First-principles data

Crystal & Space group & Theory & Result \\
\hline
half-Heusler SnRhTa & - & HISS & HISS-predicted energy gap 1.77 eV; offset of the lowest direct gap above the band gap calculated with HISS 0.67 eV \\
Sr$_2$TlI$_5$ & I4/mcm, tetragonal & DFT-PBE & average volume per atom 41 A^3/atom \\
IrCrKAs$_2$ & I$\bar{4}$m2, tetragonal & DFT-r2SCAN & mass density 6.61 g/cc; cohesive energy 3.94 eV/atom; N(E$_F$) 0.401 per eV per atom \\
BaNa$_2$GeTe$_4$ & I$\bar{4}$2m, tetragonal & r²SCAN+rVV10 & average volume per atom 32 A^3/atom \\